Compound	Space group	Case	experiment	Method	Remark	Result
CdGePAs	C2	-	-	DFT-HSE06	-	crystal density 5.066 g/cc; mean NN distance 2.428 Å
Pb2ZrSnO6	P4mm	-	-	DFT-PBEsol	-	crystal density 8.493 g/cc; mean NN distance 2.141 Å; unit-cell parameter a 4.121 Å; c 8.294 Å; average distance from the Sn site to its first coordination shell 1.988 Å
ZnO2	Pa-3	+3% uniaxial strain along [110]	unstrained ZnO2 (Pa-3): density 5.5 g/cm³	DFT-r2SCAN	-	crystal density 5.497 g/cc; mean NN distance 1.690 Å; shortest Zn–neighbor distance in the first coordination shell 2.076 Å; longest Zn bond length in the first coordination shell 2.132 Å; mean lateral strain ε<sub>lat</sub> -0.916 %
Sn7Ge5C2	Cm	-	-	DFT-r2SCAN	-	crystal density 5.855 g/cc; mean NN distance 2.321 Å; unit-cell parameter a 13.58 Å; lattice parameter b 4.102 Å; c 12.48 Å; lattice parameter β (conventional cell) 96.40 deg
La3Pd4Cu4	Immm	-	-	DFT-r2SCAN	-	crystal density 8.495 g/cc; mean NN distance 2.696 Å; unit-cell parameter a 4.248 Å; lattice parameter b 7.044 Å; c 14.33 Å; mean Cu-site bond distance (CN = 10) 2.881 Å
Cs2LuScSe4	R-3m	-	-	DFT-HSE06	-	crystal density 5.480 g/cc; mean NN distance 2.993 Å; unit-cell parameter a 4.115 Å; c 49.69 Å; mean Se-site bond distance (CN = 3) 2.805 Å
Hf<sub>4</sub>AuIn<sub>3</sub>	I4/mmm	-	-	DFT-r2SCAN	-	crystal density 12.66 g/cc; mean NN distance 3.049 Å; unit-cell parameter a 4.346 Å; c 17.44 Å; mean Au-site bond distance (CN = 12) 3.051 Å
Ag2InSbSe4	Ama2	-	-	DFT-HSE06	-	crystal density 5.436 g/cc; mean NN distance 2.601 Å; unit-cell parameter a 8.348 Å; lattice parameter b 8.514 Å; c 13.21 Å
Sc3Hf2TaPt6	Cmmm	-	-	DFT-r2SCAN	-	crystal density 14.34 g/cc; mean NN distance 2.754 Å; unit-cell parameter a 4.579 Å; lattice parameter b 13.39 Å; c 6.960 Å; mean Pt-site bond distance (CN = 12) 2.964 Å
Re<sub>3</sub>Pb	P4mm	-	-	DFT-r2SCAN	-	crystal density 17.66 g/cc; mean NN distance 2.588 Å; unit-cell parameter a 4.114 Å; c 4.256 Å; mean Re-site bond distance (CN = 12) 2.975 Å
WPS<sub>5</sub>	C2/c	-	-	DFT-r2SCAN	-	crystal density 4.104 g/cc; mean NN distance 2.138 Å; unit-cell parameter a 7.575 Å; lattice parameter b 10.29 Å; c 8.642 Å; lattice parameter β (conventional cell) 115.7 deg
W<sub>8</sub>Co	I4/mmm	-	-	DFT-r2SCAN	-	crystal density 18.16 g/cc; mean NN distance 2.706 Å; unit-cell parameter a 9.414 Å; c 3.158 Å; mean W-site bond distance (CN = 14) 2.906 Å
MnFeCoPt	I-4m2	-	-	DFT-PBEsol	not the ground state	crystal density 13.00 g/cc; mean NN distance 2.535 Å; unit-cell parameter a 3.586 Å; c 7.250 Å; mean Pt-site bond distance (CN = 12) 2.545 Å
SrTiNiAs<sub>2</sub>	I-4m2	-	-	DFT-PBEsol	-	crystal density 5.824 g/cc; mean NN distance 2.614 Å; unit-cell parameter a 3.952 Å; c 12.56 Å; mean Ti-site bond distance (CN = 4) 2.451 Å
Mn<sub>3</sub>VRh<sub>4</sub>	Im-3m	-	-	DFT-PBEsol	-	crystal density 9.720 g/cc; mean NN distance 2.591 Å; unit-cell parameter a 5.985 Å; mean Mn-site bond distance (CN = 12) 2.725 Å
MnIr2Sn4	R-3m	-	-	DFT-PBEsol	not the ground state	crystal density 11.43 g/cc; mean NN distance 2.747 Å; unit-cell parameter a 4.523 Å; c 22.50 Å; average distance from the Sn site to its first coordination shell 2.963 Å
Ga<sub>6</sub>IrTeSe	P-6	-	-	DFT-r2SCAN	-	crystal density 7.479 g/cc; mean NN distance 2.641 Å
Sc2OsCu	P4/mmm	-	-	DFT-r2SCAN	-	crystal density 8.475 g/cc; mean NN distance 2.776 Å; unit-cell parameter a 3.234 Å; c 6.439 Å; mean Cu-site bond distance (CN = 14) 3.006 Å
Fr3RbCu4	Pmmm	-	-	DFT-r2SCAN	-	crystal density 5.229 g/cc; mean NN distance 3.691 Å; unit-cell parameter a 4.306 Å; lattice parameter b 6.105 Å; c 12.19 Å; average distance from the Cu site to its first coordination shell 3.891 Å
Hg<sub>2</sub>BeSeTe<sub>2</sub>	P3m1	-	-	DFT-r2SCAN	-	crystal density 7.029 g/cc; mean NN distance 2.587 Å; unit-cell parameter a 4.328 Å; c 10.84 Å; mean Be-site bond distance (CN = 4) 2.520 Å
WMoRu<sub>5</sub>Ir	C2	-	-	DFT-r2SCAN	-	crystal density 14.42 g/cc; mean NN distance 2.676 Å; unit-cell parameter a 10.26 Å; lattice parameter b 9.476 Å; c 6.984 Å; lattice parameter β (conventional cell) 96.20 deg
HfNbN	P4/nmm	-	-	DFT-r2SCAN	-	crystal density 11.24 g/cc; mean NN distance 2.197 Å; unit-cell parameter a 3.286 Å; c 7.810 Å; mean Hf-site bond distance (CN = 5) 2.300 Å
Hg<sub>4</sub>Mg<sub>2</sub>SeTe<sub>5</sub>	Cm	-	-	DFT-r2SCAN	-	crystal density 6.435 g/cc; mean NN distance 2.767 Å; unit-cell parameter a 15.12 Å; lattice parameter b 4.584 Å; c 12.88 Å; lattice parameter β (conventional cell) 115.0 deg
Nb<sub>4</sub>C<sub>5</sub>	I4/m	-	-	DFT-r2SCAN	-	crystal density 6.541 g/cc; mean NN distance 2.153 Å; unit-cell parameter a 7.066 Å; c 4.390 Å; average distance from the C site to its first coordination shell 2.211 Å
Ti<sub>4</sub>Pd	I4/mmm	-	-	DFT-r2SCAN	-	crystal density 5.996 g/cc; mean NN distance 2.756 Å; unit-cell parameter a 3.095 Å; c 17.22 Å; mean Ti-site bond distance (CN = 14) 2.979 Å
Fe<sub>2</sub>Pt<sub>5</sub>Zn	I4/mmm	-	-	DFT-PBEsol	-	crystal density 17.10 g/cc; mean NN distance 2.638 Å; unit-cell parameter a 3.851 Å; c 15.09 Å; mean Pt-site bond distance (CN = 12) 2.715 Å
Ag<sub>2</sub>HgSiS<sub>2</sub>Te<sub>2</sub>	Aem2	-	-	DFT-r2SCAN	-	crystal density 5.728 g/cc; mean NN distance 2.394 Å; unit-cell parameter a 9.180 Å; lattice parameter b 8.686 Å; c 11.11 Å; mean Si-site bond distance (CN = 4) 2.333 Å
Sr<sub>2</sub>TiSnO<sub>6</sub>	Fm-3m	-	-	DFT-r2SCAN	-	crystal density 5.748 g/cc; mean NN distance 2.131 Å; unit-cell parameter a 7.968 Å; mean Sr-site bond distance (CN = 12) 2.817 Å
CaMgSn2P4	I-4	-	-	DFT-HSE06	-	crystal density 3.293 g/cc; mean NN distance 2.553 Å; unit-cell parameter a 6.190 Å; c 11.21 Å; mean Sn-site bond distance (CN = 4) 2.514 Å
AsO2	Im-3m	-	-	r2SCAN+D3(BJ)	-	crystal density 5.349 g/cc; mean NN distance 1.826 Å; unit-cell parameter a 7.358 Å; mean As-site bond distance (CN = 2) 1.826 Å
MnZnS<sub>2</sub>	P3m1	↑↓↑↓ spin stacking of (0001) planes	-	DFT-r2SCAN	-	crystal density 3.670 g/cc; mean NN distance 2.360 Å
YAu<sub>2</sub>Al	Fm-3m	-	-	DFT-PBEsol	-	crystal density 11.05 g/cc; mean NN distance 2.919 Å; unit-cell parameter a 6.741 Å; mean Y-site bond distance (CN = 8) 2.919 Å